Formula  Case  Method  Remark  Result
a-Ga-Zn-O (cation ratio Ga:Zn = 2:1)  O atom (bonded to 2 Ga and 1 Zn; 2.93 Å from the defect) at interstitial H (charge +1; as a hydroxyl; nearest metals Ga at 2.3 Å, Zn at 2.6 Å, Zn at 2.6 Å, Ga at 3.1 Å and Zn at 3.1 Å)  HSE06 on r2SCAN geometries  such values missed their lab check; a learned potential made the glass  ¹⁷O NMR quadrupolar coupling parameter C_Q 6.59 MHz
a-In-Zn-O (cation ratio In:Zn = 2:1)  O atom (bonded to 2 In and 2 Zn; 2.72 Å from the defect) at an O vacancy (charge +2; the missing O was bonded to 3 In; nearest metals In at 2.4 Å, In at 2.5 Å, Zn at 2.8 Å, In at 3.2 Å and In at 3.4 Å)  r²SCAN  such values missed their lab check; a learned potential made the glass  ¹⁷O NMR quadrupolar coupling parameter C_Q 3.85 MHz; quadrupolar asymmetry parameter ηQ 0.28
amorphous In-Zn oxide (In:Zn = 1:3)  O atom (bonded to 1 In and 3 Zn; 3.55 Å from the defect) at an O vacancy with one H 2.5 Å away (charge -1; as H on metal; the missing O was bonded to 1 In and 3 Zn; the metals nearest to the vacant site are Zn at 1.5 Å, Zn at 1.7 Å, In at 2.1 Å, Zn at 2.1 Å and Zn at 3.1 Å)  r²SCAN  such values missed their lab check; a learned potential made the glass; it may ionize in a larger cell; metals trap two of the electrons, and in HSE06 such forms are almost never as stable as charge +1  ¹⁷O NMR quadrupolar coupling parameter C_Q 3.48 MHz; quadrupolar asymmetry parameter ηQ 0.72
amorphous Ga-Zn oxide (Ga:Zn = 1:5)  O atom (bonded to 4 Zn; 3.78 Å from the defect) at an O vacancy holding one H (charge -1; as H on metal; the missing O was bonded to 1 Ga and 2 Zn; nearest metals Ga at 1.5 Å, Zn at 1.5 Å, Zn at 1.9 Å, Zn at 3.1 Å and Zn at 3.2 Å)  r²SCAN  such values missed their lab check; a learned potential made the glass; it may ionize in a larger cell; metals trap two of the electrons, and in HSE06 such forms are almost never as stable as charge +1  ¹⁷O NMR quadrupolar coupling parameter C_Q 2.15 MHz; quadrupolar asymmetry parameter ηQ 0.24